PBEsol ΔSCF on r2SCAN+rVV10 geometries predicts that a C atom (bonded to 3 H and Si) of intact adsorbed SiMeCl3 on bare Mo(110) (coverage 0.89 per nm²) (remark: not checked against measurements; at best metastable, as a reacted form is lower) has a core-level C 1s binding-energy shift (relative to C bonded to 3 H and Si in gaseous SiMeCl3, after adding the adsorbate-free surface's work function) of -1.27 eV.

HSE06 ΔSCF on r2SCAN+rVV10 geometries predicts that a C atom (bonded to H and 2 C; one of 3 alike) of intact adsorbed MgCp2 on HfO2(-111) (monoclinic, fluorinated, F coverage 18.3 nm⁻²) (surface coverage 0.76 nm⁻²) (remark: its lab check passed, but had no case like this; the surface is metastable, as it has a lower form; partly dissociated, with a bond stretched by over 18%; a bond of the surface opens; less sure, as electrons probably drifted into a level that the hole pulls down) has an EB(C 1s) (adsorbate-free surface E_vac = 0, calibrated to one experimental line) of 291.19 eV.

DFT-r2SCAN gives an O atom (bonded to 1 In and 2 Ga; 2.39 Å from the defect) at an O vacancy (charge 0; the missing O was bonded to 1 In and 2 Ga; nearest metals Ga at 1.5 Å, In at 1.8 Å, Ga at 2.3 Å, Ga at 3.2 Å and Ga at 3.4 Å) in indium gallium oxide (amorphous, 1 In per 5 Ga) (remark: such values missed their lab check; a learned potential made the glass) an electric quadrupole coupling constant C_Q of the O-17 nucleus of 5.55 MHz and an EFG tensor asymmetry of 0.62.

DFT-r2SCAN predicts that a Zn atom (bonded to 4 O; 2.52 Å from the defect) at interstitial H (charge +1; as a hydroxyl; nearest metals Zn at 2.4 Å, Zn at 2.5 Å, In at 2.6 Å, In at 2.9 Å and Zn at 2.9 Å) in indium zinc oxide (amorphous, 1 In per 3 Zn) (remark: such values missed their lab check; a learned potential made the glass; includes a lasting rearrangement of the glass) has a zinc-67 quadrupolar coupling C_Q of -20.4 MHz and an EFG tensor asymmetry of 0.87.

DFT-HSE06 predicts that the Zr–Zn complex (ZrIn–ZnIn) in bixbyite indium oxide (most stable configuration of each charge state) (remark: the pair may not be bound; the supercell may bias an open shell's anisotropy; not checked against measurements) has a Fermi level above EV at which the stable charge state changes between +2 and +1, for a hydrostatic volume change of -1.5% of 0.135 eV, a Fermi level above EV at which the stable charge state changes between +2 and +1, for a hydrostatic volume change of +1.5% of 0.197 eV, an ε(+2/+1) − E_VBM at -2% (001) biaxial strain, lowest-energy orientation of 0.208 eV, an ε(+2/+1) − E_VBM at +2% (001) biaxial strain, lowest-energy orientation of 0.207 eV, a Fermi level above EV at which the stable charge state changes between +2 and +1, for the lowest-energy defect orientation at -1% strain under uniaxial stress along [110] of 0.166 eV and a Fermi level above EV at which the stable charge state changes between +2 and +1, for the lowest-energy defect orientation at +1% strain under uniaxial stress along [110] of 0.171 eV.

PBEsol on rescaled r2SCAN geometries gives He trapped at a vacancy of O in RuO2 (P42/mnm) (He next to 3 Ru and 1 O, including the vacancy's formation, He taken from He gas, removed O referred to the pure element) (remark: not checked against measurements; run without spin, though r2SCAN would give the crystal moments) a heat of solution without zero-point correction of 4.87 eV.

HSE06 ΔSCF on r2SCAN+rVV10 geometries predicts that an N atom (in C2H6N; bonded to 2 C, and to 2 Zn of the surface) of the adsorbed product of the step Sn(NMe2)4 → Sn(NMe2)3* + NMe2* on bare wurtzite ZnO(10-10) (coverage 0.75 per nm²) (remark: its lab check passed, but had no case like this; the product may have lower forms) has an EB(N 1s) (adsorbate-free surface E_vac = 0, calibrated to one experimental line) of 403.01 eV.

DFT-r2SCAN predicts that the Cu–B complex (Cu_i–B_Si) in α-quartz silica (μ_tot(q = +1) = 1 μB, μ_tot(q = 0) = 0 μB) (remark: such values missed their lab check) has an emission FWHM at 0 K for electron capture in charge state +1 of 0.57 eV and an emission bandwidth at 0 K for hole capture by a center of charge 0 of 0.53 eV.

DFT-r2SCAN gives the vacancy–C complex (VB–CAs) in cubic boron arsenide (F-43m, No. 216) (charge -1, C3v symmetry, local vibrational mode: the highest of 5, 2-fold degenerate) (remark: the ground state's spin is unsure; another spin is lower in r2SCAN) a ¹²C→¹³C isotope shift of the harmonic frequency for the defect's C atom of -20.4 cm^-1.

DD-r2SCAN gives the S–Fe complex (SO–FeGa) in monoclinic gallium oxide (most stable configuration of each charge state) (remark: the supercell may bias an open shell's anisotropy; not checked against measurements) a strain derivative of the formation energy in charge state 0 under tensile biaxial strain in the (001) plane of -145 meV/% and a dE_f/dε (uniaxial stress ∥ [100], tensile ε > 0, q = 0) of -12 meV/%.

HSE06 on r2SCAN geometries gives V substituting for Si at the C-core basal-plane 90° Shockley partial in silicon carbide (SiC) (P63mc, No. 186) (4H polytype, Burgers vector 1/3⟨1-100⟩, line along ⟨11-20⟩, glide plane (0001), core structure: glide set, with the single-period reconstruction, one defect per 12.3 Å of line) (remark: the same calculation in r2SCAN missed its lab check in Si) an Eb to the dislocation (q = 0, Eb > 0 attractive) of 1.23 eV, an Eb to the dislocation (q = +1, Eb > 0 attractive) of 1.16 eV and an Eb to the dislocation (q = -1, Eb > 0 attractive) of 1.06 eV.

ωB97M-V/SMD//B3LYP-D4 gives aqueous HF/HCl etching of the B–O bond of BF2-OSi(OH)3 (borosilicate glass cluster model) (reactants plus 3 explicit H2O, preformed etchant complex conc. 1 M, associative mechanism) (remark: this method missed its lab check; no saddle was found, so a constrained structure stands in for it) a first transition-state free energy with respect to infinitely separated reactants (boron–fluorine bond formation and hydrogen transfer, 25 °C) of 16.2 kJ mol⁻¹ and a Gibbs free energy of TS3 (B-O bond cleavage) relative to the separated reactants at 25 °C of 33.3 kJ mol⁻¹.